Computed values

r2SCAN meta-GGA gives an As–H defect pair (As_Ge–H_i) in rutile germanium oxide (P42/mnm) (charge 0, atom: O with 1 H at 0.98 Å, 2 Ge at 1.92 Å, 1 As at 2.31 Å and 1 O at 2.44 Å, 1.0 Å from the defect) a Bader charge of O (ground state) of -1.29 e and a change in the Bader charge of O (from the perfect crystal) of 0.00 e.
DFT (PBEsol) predicts that N atoms dispersed at random in the lattice interstices of copper (Fm-3m) (defect-to-lattice-site ratio 12.0:100) has a shortest distance from N to the nearest N of 2.58 Å, a shortest distance from N to the nearest Cu of 1.84 Å and a shortest distance from Cu to the nearest Cu of 2.39 Å.
r2SCAN meta-GGA predicts that the 13 non-hydroxyl O atoms (those within 4 Å of the defect) at interstitial H (charge +1; as a hydroxyl; nearest metals Ga at 2.4 Å, Zn at 2.5 Å, Zn at 2.6 Å, Zn at 2.8 Å and Ga at 2.9 Å) in amorphous 1:1:2 indium-gallium-zinc oxide (remark: not checked against measurements; a learned potential made the glass; without the cell's charged background, about 0.2 eV higher per unit of positive charge) has a mean initial-state O 1s binding-energy shift (relative to the same atoms without the defect) of 0.08 eV.
HISS gives a Zn monovacancy (VZn) in indium gallium zinc oxide (P2/m) (ordered-cation model, N↑ − N↓ equivalent to 1 μB at q = -1 and 0 μB at q = -2) (remark: one charge is never the lowest (negative U); such values missed their lab check) a vertical emission energy if radiative (electron capture at charge -1) of 1.06 eV, a vertical photoionization energy (electron release from charge -2) of 3.56 eV, a vertical emission energy if radiative (hole capture at charge -2) of 0.48 eV and a vertical photoionization energy (hole release from charge -1) of 2.98 eV.
RPBE//rev-vdW-DF2 predicts that the breakdown of surface-bound SiCl2SiCl3 to adsorbed SiCl3 and SiCl2 fragments on (010)-oriented ScSi (Sc/Si surface termination, unit cell edges c < a < b) (remark: not checked against measurements; a bond is so stretched that an adsorbate may be little more than its pieces; the program warned about an electronic state) has a reaction energy (each species adsorbed separately) of -1.12 eV.
PBE0-D3(BJ)//ωB97X-D3(BJ) predicts that the gas-phase ion-pair formation e⁻ + GeCl3(Me-amd) → GeCl3⁻ + Me-amd⁺ (rearranged) + e⁻ (Me-amd: N,N'-dimethylacetamidinato) (remark: not checked against measurements) has a thermochemical threshold energy at 0 K of 7.68 eV.
r2SCAN meta-GGA gives hydrogen interstitial (H_i) in amorphous In-Ga oxide with In:Ga = 1:1 (charge state +1, H forms a hydroxyl on an O with three In neighbours (2.18, 2.18, 2.39 Å), nearest other O 1.96 Å from H) (remark: a learned potential made the glass; this method's wavenumbers just missed their lab check) a harmonic O-H stretch wavenumber of 3542 cm-1, a O-H bond length of 0.976 Å and a Bader charge of H of 0.60 e.
r2SCAN meta-GGA predicts that the 14 O atoms (those within 4 Å of the defect) at an O vacancy holding one H (charge +1; as H on metal; the missing O was bonded to 2 In and 1 Zn; nearest metals In at 1.8 Å, Zn at 1.9 Å, In at 2.1 Å, In at 3.3 Å and Zn at 3.4 Å) in amorphous 3:1:1 indium-gallium-zinc oxide (remark: not checked against measurements; a learned potential made the glass; includes a lasting rearrangement of the glass; without the cell's charged background, about 0.2 eV higher per unit of positive charge) has a mean initial-state O 1s binding-energy shift (relative to the same atoms without the defect) of 0.02 eV.